TiSTe (P3m1) (under biaxial strain of +3.6% in the (0001) plane) was studied in HSE03 (remark: doubtful: the gap is so narrow that the bands may be crossed or inverted), where its calculated smallest direct gap equals 0.314 eV.